First-principles data

With DFT (PBEsol), we obtain for Fe3Al [Fm-3m] a D(E) averaged from about 0.4 eV below to about 0.4 eV above E_F of 1.044 states/eV per atom, a spin polarization around the Fermi energy of -20.44 % and a largest atomic spin magnetic moment of 2.329 μ_B. As measured, it has an ordered moment of 1.46 μB (D03, for Fe, 298 K, A site, neutron diffraction). Calculations on a zirconium atom occupying a hafnium lattice site in ZrSi2-type HfSi2 (doped with 10% zirconium) with DFT (PBE) yield a D(E) averaged from about 0.4 eV below to about 0.4 eV above E_F of 0.243 states/eV per atom. Calculations on a neutral interstitial carbon atom in MoIr [R-3m] (supercell of 32 atoms) with r²SCAN+SOC yield a D(E) averaged from about 0.4 eV below to about 0.4 eV above E_F of 0.786 states/eV per atom. Calculations on Mn2CoAuAl4 [Pmmm] with DFT (PBEsol) yield a D(E) averaged from about 0.4 eV below to about 0.4 eV above E_F of 0.581 states/eV per atom, a spin polarization around the Fermi energy of -27.80 % and a largest atomic spin magnetic moment of 2.282 μ_B.